| Formula | Case | Functional | Remark | Intensity-weighted band center in the harmonic approximation [cm⁻¹] |
|---|---|---|---|---|
| amorphous SiO2 with 4.1 OH per nm² | band of the rock of CH3 bonded to N (the lower in wavenumber of 2 such; 3 modes per cell) at the reacting site after the step O-H* + Hf(NEtMe)4 → O-Hf(NEtMe)3* + HNEtMe, 1.5 nm² cell | rev-vdW-DF2 | such values missed their lab check in r2SCAN+rVV10; one small patch, and a learned potential made the glass; the product may have lower forms | 1077 |